Calculated properties

At the rMS-RPBEl level, Si_Sb in Pd2InSb in P-6m2, no. 187 (1 in every 8 substituted) shows a substitution energy of 0.6 eV.
At the r²SCAN+SOC level, Se_As in InB2P2As in P3m1, no. 156 (1 in every 4 substituted) shows a substitution energy of 1.3 eV.
At the r²SCAN+rVV10 level, Mo substituting for Si in ε-FeSi in P213 (1 in 16) (remark: doubtful: the cells may be in different spin or electronic states, so their differences needn't come from the stated change) shows a substitution energy of 1.7 eV.
According to DFT-PBEsol, Re_Hf in t-HfO2 (1 in every 16 substituted) (remark: doubtful: two programs disagree under PBEsol) has a substitution energy of 8.3 eV.